Computed values

optB88-vdW gives HgCdSTe in R3m, no. 160 an elastic modulus C44 of 7.93 GPa, a Poisson's ratio νH in the Hill approximation of 0.381, an isotropic aggregate VP of 2.980 km s⁻¹, a polycrystalline shear wave velocity of 1.305 km s⁻¹ and an elastic-constant Debye temperature TD of 138.4 K.
DFT (PBEsol) predicts that Pd9NiCu2 in P4/mmm, no. 123 has a V/N of 13.7 Å3/atom.
HSE06 hybrid DFT predicts that GeMgSe2 in Cmc2_1, no. 36 has a calculated band gap of 0.61 eV.
r2SCAN meta-GGA gives PbHf2ZrO7 in P2_1/m, no. 11 a hole conductivity effective mass (directional harmonic mean) of 2.183 m_e.
DFT (PBEsol) gives HfWCSi in R3m a V/N of 14.0 Å3/atom.
MACE-MPA-0 (machine-learned potential) predicts that rocksalt ZnS has a compression modulus of 84 GPa. Experiment gives it a bulk modulus of 85 GPa (high-pressure phase, extrapolated to zero pressure, diamond-anvil powder XRD).
r²SCAN+rVV10 predicts that Ag2CuAu2 in I4mm (on the lattice of Ag2CuIn2) has a D(E) averaged from about 0.2 eV below to about 0.2 eV above EF of 0.311 states/eV per atom.
PBEsol+SOC predicts that UFe2Ge2 in I4/mmm has a D(E) averaged from about 0.2 eV below to about 0.2 eV above EF of 1.200 states/eV per atom, a largest local magnetic moment (spin contribution) of 1.129 μB and a maximum on-site orbital magnetic moment (absolute value) of 1.586 μB.
DFT (PBEsol) gives CaSeO3 in P21/c (+1.5% biaxial strain in the (010) plane) (remark: doubtful) a hole conductivity effective mass (directional harmonic mean) of 3.517 m_e.
r2SCAN meta-GGA predicts that Ba3Be3As2PH3 in R3, no. 146 (ε_biax = +1.6% in the (10-10) plane) has a calculated Eg^dir of 2.259 eV.
HSE06 hybrid DFT gives CsTiSe2 in C2/c, no. 15 (ε_biax = -3% in the (100) plane, all other strains zero) a calculated band gap of 1.80 eV.
r²SCAN+D3(BJ)-ATM gives AlB2 in P6/mmm (+2% uniaxial strain along [1-100]) a V/N of 8.5 Å3/atom.